At the PBEsol level, the (100) surface of YIr3 in C2/m (8.6 Å film) shows a surface energy of 2.23 J m⁻².
At the optPBE-vdW level, Hg substituting for Zn in BaZnP2O7 in P-1 (1 in 4) shows a theoretical maximum gap around the Fermi energy of 3.442 eV and a theoretical ε(lowest unoccupied) − ε(highest occupied) of 3.442 eV.
According to PBEsol, the calcium nitride (100) surface in C2/m (slab thickness = 12.1 Å) has an ionization energy of 2.60 eV.
According to r²SCAN, La6PtSe5 in C2/m has a density of electronic states g(E) within roughly 0.4 eV on either side of the Fermi level of 0.607 states/eV per atom.
According to LDA, ordered InP0.4Sb0.6 in Immm (remark: doubtful: it includes the strain energy of another functional's geometry) has a ΔH_f of 0.02 eV atom⁻¹.
At the HSE06 level, the (001) surface of CsRb4I5 in Immm (13.0 Å film) shows a theoretical electronic band gap of 4.31 eV.
At the PBEsol level, the Ca6ZnGa (100) surface in I4/mmm (slab thickness = 10.5 Å) shows a surface energy of 0.60 J m⁻².
At the r²SCAN level, a neutral hydrogen interstitial defect in SrPd4Bi2 in I4/mcm (28-atom host supercell) shows a largest host-atom relaxation distance of 0.207 Å.
According to r²SCAN, a neutral arsenic-on-phosphorus antisite defect in Rb2AsP2 in Fmmm (50-atom supercell, referenced to the pure elements) has a formation enthalpy of 0.04 eV.
According to HSE06, Cs2OsO4 in I-42m has a VRH shear modulus G of 3.28 GPa, a Hill Young's modulus E_H of 9.14 GPa, an elastic constant C11 of 24.39 GPa, an elastic constant C12 of 11.74 GPa, an elastic constant C13 of 10.49 GPa and an elastic constant C33 of 17.55 GPa.
According to PBEsol, the (11-20) surface of InGaAs2 in R-3m (9.6 Å film) has a surface energy of 0.47 J m⁻².
At the HSE06 level, CdZn2Te3 in Imm2 shows a lattice parameter a of 4.432 Å, a unit cell dimension b of 13.32 Å, a length of lattice vector c of 6.298 Å, a crystal density of 5.591 g/cm^3, a nearest-neighbor distance averaged over all atoms of 2.688 Å and a shortest interatomic distance of 2.662 Å.
According to HSE06, the InAl2AsSb2 (010) surface in Imm2 (slab thickness = 19.4 Å) has a nearest-neighbor distance averaged over all atoms of 2.559 Å, a vertical distance between the film's topmost and bottommost nuclei of 17.95 Å and a shortest interatomic distance of 2.433 Å.
At the PET-OMat-S (machine-learned potential) level, a bromine substitutional on selenium in Ag2InGaSe2Te2 in C2 (substitution level 1/8) shows an energy of substitution of 0.01 eV.
At the sX-LDA level, a 2D sheet of SiBiTe3 in R-3 (3-layer slab) shows an electron affinity of 4.24 eV.
According to MACE-MPA-0 (machine-learned potential), the MgLa3Y2 (101) surface in P4/mmm (slab thickness = 10.6 Å) has a surface energy of 0.77 J m⁻².
At the HSE06 level, the BaAg2GaSn (100) surface in P4/nmm (slab thickness = 7.1 Å) (remark: doubtful: it includes the strain energy of another functional's geometry) shows a surface energy of 0.68 J m⁻².
According to HSE06, Ca3Mg6SbP2As3 in P31m has a mean atomic volume of 23.5 Å³ per atom.
At the WC level, a tin substitutional on nickel in epsilon-FeSi-type nickel monosilicide (substitution level 1/16) shows a density of electronic states g(E) within roughly 0.4 eV on either side of the Fermi level of 0.362 states/eV per atom.
At the LDA level, Se substituting for P (next to 4 Al) in InGaAl2P4 in P2221 (1 in 16) (remark: doubtful: it includes the strain energy of another functional's geometry) shows an energy of substitution of 0.52 eV.
According to BEEF-vdW, a 2D sheet of LuH2Br in R-3m (2-layer slab) has an electron affinity of 3.39 eV.
According to TM, Yb3GdCu8 in P-4m2 (remark: 4f levels left out) has a theoretical electronic band gap of 0.00 eV.
According to PBEsol, Mg3VRh4 in P4/mmm has a density of electronic states g(E) within roughly 0.2 eV on either side of the Fermi level of 0.663 states/eV per atom, a spin polarisation near the Fermi level of 10.08 %, a VRH shear modulus G of 64.21 GPa, a Hill Young's modulus E_H of 167.9 GPa, an elastic constant C11 of 205.5 GPa and an elastic constant C12 of 128.1 GPa.
At the rVV10 level, a bismuth substitutional on antimony (next to 3 S and 3 Te) in Sb2S2Te in R3m (substitution level 1/14) shows a theoretical maximum gap around the Fermi energy of 0.553 eV and a theoretical ε(lowest unoccupied) − ε(highest occupied) of 0.553 eV.
At the r²SCAN level, the Sc3Ga4Ge2 (10-10) surface in P-62m (slab thickness = 11.9 Å) shows a work function of 3.52 eV.
At the BEEF-vdW level, a magnesium substitutional on aluminum in AgAlSSe in I212121 (substitution level 1/8) shows a theoretical maximum gap around the Fermi energy of 1.748 eV and a theoretical ε(lowest unoccupied) − ε(highest occupied) of 0.000 eV.
At the PBEsol level, V2WPd12 in I4/m shows a density of electronic states g(E) within roughly 0.4 eV on either side of the Fermi level of 0.924 states/eV per atom and an alloy formation enthalpy from the I4/m parent compounds VPd4 and WPd4 of -0.376 meV per atom.
According to TASK, the SrPdSb (100) surface in I41md (slab thickness = 11.2 Å) has a work function of 2.94 eV.
At the TM level, ScInAl2N4 in C2/m shows a conduction-band effective mass of 0.57 m0.
According to r2SCAN+rVV10+SOC, the Ta4Rh5In (110) surface in P4/mmm (slab thickness = 6.1 Å) has a work function of 4.59 eV.
According to r2SCAN+SOC, the FrZnAs (11-20) surface in P-6m2 (slab thickness = 10.6 Å) has a theoretical electronic band gap of 1.04 eV.
According to WC, the (101) surface of Rh4Pt5Zn in P4/mmm (5.4 Å film) has a density of electronic states g(E) within roughly 0.2 eV on either side of the Fermi level of 1.684 states/eV per atom.